First-principles data

HSE06@PBE predicts that an orthorhombic Ga3P2As(100) slab (Imm2, #44) (5.8 Å film) has an IP of 5.7 eV.
HSE06@PBE gives an ultrathin sheet of monoclinic SnPtS2Se2 (Pm, #6) (3 layers) a calculated bandgap energy of 1.3 eV.
LDA predicts that TlGaTe2 (I4/mcm) (remark: doubtful: it includes the strain energy of another functional's geometry) has a ΔHf of -0.3 eV per atom.
PBE predicts that an ultrathin sheet of Sn3PbSe4 (remark: doubtful: it includes the strain energy of another functional's geometry) has a mixing enthalpy ΔH_mix with respect to SnSe and PbSe in the same 2D structure of 1.612 meV per atom.
MACE-MPA-0 (machine-learned potential) predicts that orthorhombic Fe2SeTe (Pmmn, #59) (remark: without LO-TO splitting) has a highest optical phonon frequency at Γ of 184 cm^-1.
PBE+D3(BJ) predicts that a neutral In vacancy in CuPt-ordered InGaAs2 (R3m) (28-atom cell, from the pure elements) (remark: doubtful: it includes the strain energy of another functional's geometry) has a formation enthalpy of 2.7 eV.
PBEsol gives monoclinic InGa2Al2P5 (Pm, #6) a cell volume per atom of 21 Å3/atom.
PBEsol predicts that a V_O (q = 0) center in cubic Na3SbO3 (I-43m, #217) (28-atom cell) has a maximum host-atom displacement of 0.230 angstrom.
PBEsol predicts that Nb substituting for Ge (site 1 of 2) in Ge3Si3N8 (C2) (1 in 6) has a calculated maximum gap around the Fermi energy of 2.166 eV and a calculated energy separation between the highest filled and lowest empty states of 0.000 eV.
r2SCAN0 gives a P_Se center (site 2 of 2) in trigonal W2SSe2Te (P3m1, #156) (5.56% P) (remark: doubtful) a calculated maximum gap around the Fermi energy of 1.240 eV and a calculated energy separation between the highest filled and lowest empty states of 1.240 eV.
PBE predicts that a Bi_W center in monoclinic Ta2WMo (C2/m, #12) (20% Bi) has a density of states N(E) averaged over approximately EF ± 0.4 eV of 0.703 states/eV per atom.
LDA gives a neutral Bi-on-Sb antisite in BiSbN2F2 (C2/c) (24-atom cell, from the pure elements) (remark: doubtful: it includes the strain energy of another functional's geometry) a formation enthalpy of 1.7 eV.
PBEsol gives a (0001)-oriented film of Mg3Sn (about 10 Å thick, with Ag for the outermost Mg) (remark: doubtful) a density of states N(E) averaged over approximately EF ± 0.2 eV of 0.431 states/eV per atom.
PET-OMat-S+D3(BJ) (machine-learned potential) gives an ultrathin sheet of 1T-HfSe2 (1 layer) a ΔHf of -1.2 eV per atom.
LDA gives a sheet of SnBiSbTe4 (R3m) (2 layers) a cleavage energy Ecl of 0.4 J/m2.
PBEsol predicts that rhombohedral Pb4S3Se (R-3m, #166) has a cell length a of 4.205 angstrom, a c-axis lattice parameter of 41.19 angstrom, a calculated density of 7.929 g/cc, an average nearest-neighbor distance ⟨dNN⟩ of 2.963 angstrom and a minimum distance between any two atoms of 2.952 angstrom.
MACE-MPA-0 (machine-learned potential) predicts that a Si_Sb center in trigonal Ge2SbGaTe4Se (P3m1, #156) (1 in 4) (remark: doubtful: it includes the strain energy of another functional's geometry) has a substitution energy of 0.6 eV.
r²SCAN predicts that a trigonal SnGeSi(11-20) slab (P3m1, #156) (4.2 Å film, hydrogen-capped) has an electron affinity (EA) of 3.0 eV.
PBEsol gives a Br_Se center in a sheet of TiSSe (8.33% Br) a thickness between the outermost atoms of 3.025 angstrom, a ⟨dNN⟩ (dopant site, 3-fold coordination) of 2.665 angstrom and an areal strain based on area per atom of 0.357 %.
PBEsol predicts that a Ni_Co center (14-fold site) in tetragonal Ru2Co3Si5 (P4/mmm, #123) (1 in 12) has a cell length a of 2.869 angstrom, a c-axis lattice parameter of 13.64 angstrom, a ⟨dNN⟩ (dopant site, 14-fold coordination) of 2.584 angstrom and a change in average atomic volume of 0.236 %.
PET-MAD-S 1.6 (machine-learned potential) gives Sr2MgWO6 (Fm-3m) a cell volume per atom of 12 Å3/atom.
LDA predicts that L12 PtAu3 (Pm-3m) (remark: doubtful) has an average electron speed at the Fermi level of 6.878 10⁵ m/s.
LDA predicts that a neutral F vacancy in RbCaF3 (Pm-3m) (40-atom cell) (remark: doubtful: a missing or small moment may come from starting with too little spin, or none) has a total spin moment ms of the cell of 0.000 Bohr magnetons and a largest on-site spin moment of 0.000 Bohr magnetons.
EAM (force field) predicts that trigonal CoPtNi (P3m1, #156) has a bulk modulus B0 of 187 GPa.